DFT results

Task: estimate the DFT-PBE result for Al₁₂As₉SbP₂ [Pm] (remark: doubtful).
Answer: CBM effective mass 0.32 m0

Task: estimate the DFT (LDA) result for ordered In₀.₅Sc₀.₅N [R3m].
Answer: CBM effective mass 0.20 m0

Task: estimate the DFT-PBE result for Ba₃ZrSn₂O₉ [Cmmm] (cell parameters taken from Ba₃ZrTi₂O₉).
Answer: CBM effective mass 0.31 m0

Task: estimate the LAK result for SiC [P6̄m2] (under uniaxial strain of -2% in the [11̄00] direction).
Answer: CBM effective mass 0.46 m0
Measurements on unstrained SiC (phase not stated) find an electron mass of 0.6 m_e (mean value).

Q: What does RPBE give for InAl₆Sb₇ [R3m]?
A: The CBM effective mass is 0.06 m0.

Task: estimate the DFT-PBE result for AgZn₃SbO₆ [R3̄c].
Answer: CBM effective mass 0.25 m0

Q: What does DFT (LDA) give for h-BN [P6₃/mmc] (under uniaxial strain of -2% in the [112̄0] direction)?
A: The CBM effective mass is 0.51 m0.

Task: estimate the PBE+D3(BJ) result for ordered In₀.₇₅Ga₀.₂₅Se₀.₇₅S₀.₂₅ [P3m1].
Answer: CBM effective mass 0.09 m0

Q: What does DFT-PBE give for InAlN2 [P3m1]?
A: The CBM effective mass is 0.15 m0.

Q: What does DFT-PBEsol give for Mg2Zn3O5 [Imm2] (+1% uniaxial strain along [100])?
A: The CBM effective mass is 0.24 m0.

Task: estimate the DFT (LDA) result for Hf2ZrTiO8 [P-42m] (-1.5% biaxial strain in the (001) plane).
Answer: CBM effective mass 1.96 m0

Task: estimate the revPBE result for SnSi5Ge6 [Pmm2] (remark: doubtful: the gap is so narrow that the bands may be inverted).
Answer: CBM effective mass 0.27 m0

Q: What does DFT (r2SCAN) give for In2PAs [P-4m2]?
A: The CBM effective mass is 0.04 m0.

Task: estimate the DFT-PBE result for ordered ZnSe₀.₅Te₀.₅ [R3m].
Answer: CBM effective mass 0.08 m0

Q: What does DFT-PBE give for CdGa2O4 [Fd-3m] (on the lattice of CdIn2O4)?
A: The CBM effective mass is 0.09 m0.

Task: estimate the DFT-PBEsol result for ordered Hf₀.₂₅Zr₀.₇₅S₂ [Amm2].
Answer: CBM effective mass 0.16 m0

Task: estimate the AM05 result for W3MoO12 [P4] (-3.6% biaxial strain in the (100) plane).
Answer: CBM effective mass 0.22 m0

Task: estimate the vdW-DF result for orthorhombic KCNS.
Answer: CBM effective mass 1.00 m0

Task: estimate the DFT (LDA) result for GeO₂ [P6₃/mmc].
Answer: CBM effective mass 0.33 m0

Q: What does PBE+D3(BJ) give for SnZnO₂ [P4/nmm]?
A: The CBM effective mass is 0.38 m0.

Task: estimate the DFT-PBEsol result for ordered CaZr₀.₅Hf₀.₅O₃ [Fm3̄m] (cell parameters taken from Sr₂ZrHfO₆).
Answer: CBM effective mass 0.51 m0

Task: estimate the mBJ result for Al₃PAs₂ [Cmc2₁] (remark: doubtful).
Answer: CBM effective mass 0.34 m0

Q: What does DFT (r2SCAN) give for BeHg3Zn2Te6 [Cm]?
A: The CBM effective mass is 0.05 m0.

Task: estimate the DFT (LDA) result for wurtzite Si₀.₅Ge₀.₅ [P6₃mc].
Answer: CBM effective mass 0.27 m0